{"formula": "aqueous [RuF(OH)(H₂O)₄]⁺ ion", "case": "geometry: octahedral, multiplicity: 2", "xc": "ωB97M-V/SMD//B3LYP-D4 with no outer waters", "IAO charge on Ru [e]": 1.39, "partial charge of the coordinated fluorine atom in the intrinsic atomic orbital basis [e]": -0.67, "average IAO charge per water ligand [e]": 0.19, "IAO partial charge of the OH ligand [e]": -0.49, "highest IAO charge on any H atom [e]": 0.446, "spin population ρ_s(Ru)": 0.86}
{"formula": "[Ru(C₆H₄O₂)₂(H₂O)₂]⁻ dissolved in water", "case": "octahedral, doublet, ligand bound by 4 phenolic O; ligand, in any protonation state: catecholate", "xc": "ωB97M-V/SMD//B3LYP-D4 with no outer waters", "IAO charge on Ru [e]": 1.25, "mean intrinsic atomic orbital charge per catecholate ligand [e]": -1.28, "average IAO charge per water ligand [e]": 0.16, "highest IAO charge on any H atom [e]": 0.436, "spin population ρ_s(Ru)": 0.80}
{"formula": "[Ru(C₉H₆NO)(H₂O)₄]²⁺ complex in water", "case": "octahedral, doublet, ligand bound by 1 phenolic O and 1 ring N; ligand, in any protonation state: 8-hydroxyquinolinate", "xc": "ωB97M-V/SMD//B3LYP-D4 with no outer waters", "IAO charge on Ru [e]": 1.32, "intrinsic atomic orbital charge on the 8-hydroxyquinolinate ligand [e]": -0.18, "average IAO charge per water ligand [e]": 0.22, "highest IAO charge on any H atom [e]": 0.453, "spin population ρ_s(Ru)": 0.85}
{"formula": "aqueous [Ru(C₄H₄O₆)(H₂O)₄]⁺ ion", "case": "octahedral, doublet, ligand bound by 1 alcohol O and 1 carboxyl O, protonated at alcohol O and carboxyl O; ligand, in any protonation state: L-tartrate", "xc": "ωB97M-V/SMD//B3LYP-D4 with no outer waters", "IAO charge on Ru [e]": 1.33, "intrinsic atomic orbital charge on the L-tartrate ligand [e]": -1.08, "average IAO charge per water ligand [e]": 0.19, "highest IAO charge on any H atom [e]": 0.448, "spin population ρ_s(Ru)": 0.85}
{"formula": "aqueous [Ru(NH3)(OH)4(H2O)]", "case": "octahedral, triplet", "xc": "ωB97M-V/SMD//B3LYP-D4 with no outer waters", "IAO charge on Ru [e]": 1.64, "intrinsic atomic orbital charge on the ammonia ligand [e]": 0.26, "IAO group charge averaged over the hydroxide ligands [e]": -0.52, "IAO-derived charge of the aquo ligand [e]": 0.17, "highest IAO charge on any H atom [e]": 0.440, "spin population ρ_s(Ru)": 1.64}
{"formula": "[RuF₂(H₂O)₄] species in an aqueous medium", "case": "singlet with an octahedral ligand arrangement", "xc": "ωB97M-V/SMD//B3LYP-D4 with no outer waters", "IAO charge on Ru [e]": 0.97, "mean IAO partial charge on the F ligands [e]": -0.77, "average IAO charge per water ligand [e]": 0.14, "highest IAO charge on any H atom [e]": 0.431}
{"formula": "[Ru(C₂H₃N)(H₂O)₅]3+ in water", "case": "octahedral, doublet, ligand bound by 1 N; ligand, in any protonation state: acetonitrile", "xc": "ωB97M-V/SMD//B3LYP-D4 with no outer waters", "IAO charge on Ru [e]": 1.43, "intrinsic atomic orbital charge on the acetonitrile ligand [e]": 0.26, "average IAO charge per water ligand [e]": 0.26, "highest IAO charge on any H atom [e]": 0.461, "spin population ρ_s(Ru)": 0.91}
{"formula": "aqueous [Ru(C₄H₅O₄)(OH)(H₂O)₄]⁺ ion", "case": "octahedral, doublet, ligand bound by 1 carboxyl O, protonated at carboxyl O; ligand, in any protonation state: succinate", "xc": "ωB97M-V/SMD//B3LYP-D4 with no outer waters", "IAO charge on Ru [e]": 1.34, "intrinsic atomic orbital charge on the succinate ligand [e]": -0.52, "average IAO charge per water ligand [e]": 0.16, "IAO partial charge of the OH ligand [e]": -0.47, "highest IAO charge on any H atom [e]": 0.447, "spin population ρ_s(Ru)": 0.86}